First-principles data

Pr(SO4)Cl in P2_1/c, #14 by DFT (r2SCAN) -> avg. Bader vol. (Pr) 17.0 Å3, avg. Bader vol. (S) 3.4 Å3, avg. Bader vol. (Cl) 27.6 Å3, avg. Bader vol. (O) 14.6 Å3
Ca3In2Ga in P-3m1, #164 by DFT (r2SCAN) -> avg. Bader vol. (Ca) 15.3 Å3, avg. Bader vol. (In) 39.5 Å3, avg. Bader vol. (Ga) 36.6 Å3
C6H7N2NaO6 in P-1, #2 by r2SCAN+rVV10 -> avg. Bader vol. (Na) 8.3 Å3, avg. Bader vol. (C) 7.6 Å3, avg. Bader vol. (O) 17.5 Å3, avg. Bader vol. (N) 15.7 Å3, avg. Bader vol. (H) 2.9 Å3
TlY(AsO4)2 in I-4m2, #119 by DFT (r2SCAN) -> avg. Bader vol. (Tl) 14.3 Å3, avg. Bader vol. (Y) 11.8 Å3, avg. Bader vol. (As) 7.8 Å3, avg. Bader vol. (O) 14.5 Å3
W2Mo13 in P-1, #2 by DFT (r2SCAN) -> avg. Bader vol. (W) 16.9 Å3, avg. Bader vol. (Mo) 15.5 Å3
Ba3Sr3Ag2In in P-62m by DFT (r2SCAN) -> avg. Bader vol. (Ba) 37.8 Å3, avg. Bader vol. (Sr) 26.7 Å3, avg. Bader vol. (Ag) 54.8 Å3, avg. Bader vol. (In) 68.1 Å3
LaPdBN in P4/nmm, #129 by DFT (r2SCAN) -> avg. Bader vol. (La) 19.8 Å3, avg. Bader vol. (Pd) 16.7 Å3, avg. Bader vol. (B) 6.2 Å3, avg. Bader vol. (N) 15.3 Å3
RbGe3NbO9 in P-6c2, #188 by DFT (r2SCAN) -> avg. Bader vol. (Rb) 27.7 Å3, avg. Bader vol. (Ge) 7.9 Å3, avg. Bader vol. (Nb) 8.8 Å3, avg. Bader vol. (O) 16.9 Å3
MgRh6B5 in C2/m by DFT (r2SCAN) -> avg. Bader vol. (Mg) 6.0 Å3, avg. Bader vol. (Rh) 16.2 Å3, avg. Bader vol. (B) 7.9 Å3
ScAsS in P4/nmm, #129 by DFT (r2SCAN) -> avg. Bader vol. (Sc) 10.4 Å3, avg. Bader vol. (As) 20.6 Å3, avg. Bader vol. (S) 23.5 Å3
SrFeCoGe2 in I-4m2, #119 by DFT (r2SCAN) -> avg. Bader vol. (Sr) 17.9 Å3, avg. Bader vol. (Fe) 14.5 Å3, avg. Bader vol. (Co) 15.1 Å3, avg. Bader vol. (Ge) 22.1 Å3
RbHP2O6 in C2/c, #15 by DFT (r2SCAN) -> avg. Bader vol. (Rb) 27.6 Å3, avg. Bader vol. (H) 1.1 Å3, avg. Bader vol. (P) 3.0 Å3, avg. Bader vol. (O) 17.4 Å3